[HSE06//r2SCAN+rVV10] initially bare tetragonal SrTiO3(001), SrO-ended, after adsorbing 7.4 HCl per nm², 1.21 nm² cell (remark: a rebuilt layer, which a real surface needn't reach): shift of the vacuum level from the unmodified surface (against the potential deep in the slab) = 2.96 eV
[RPBE//r2SCAN+rVV10] H-terminated diamond(100)-(2×1), one H per dimer atom, after adsorption of 3.0 HCl per nm², 1.01 nm² cell (remark: a rebuilt layer, which a real surface needn't reach; r2SCAN+rVV10 missed its lab check on level shifts): shift of the vacuum level from the unmodified surface (against the potential deep in the slab) = 0.72 eV
[rev-vdW-DF2//r2SCAN+rVV10] rearranged OH-terminated amorphous Al2O3 with 3.6 OH/nm² replaced by Cl, 1.11 nm² cell (remark: a rebuilt layer, which a real surface needn't reach; one patch of a glass that a learned potential made): shift of the vacuum level from the unmodified surface (against the potential deep in the slab) = 2.43 eV
[RPBE//r2SCAN+rVV10] (001) surface of hydroxylated monoclinic ZrO2, 7.5 bridging OH groups per nm², following adsorption of 1.9 HCl per nm², 1.07 nm² cell: shift of the vacuum level from the unmodified surface (against the potential deep in the slab) = 0.57 eV